Calculated properties

crystal & case & method & remark & quadrupole coupling C_Q of ¹⁷O [MHz] \\
\hline
InGaZnO$_{4}$ in the amorphous phase & O atom (bonded to 1 In, 1 Ga and 2 Zn; 3.23 Å from the defect) at interstitial H (charge -1; as a hydroxyl; nearest metals Zn at 2.3 Å, In at 2.4 Å, Zn at 2.4 Å, Zn at 2.5 Å and Zn at 2.8 Å) & HSE06 on r²SCAN geometries & such values missed their lab check; a learned potential made the glass; it may ionize in a larger cell; metals trap two of the electrons, and in HSE06 such forms are almost never as stable as charge +1; includes a lasting rearrangement of the glass & 2.83 \\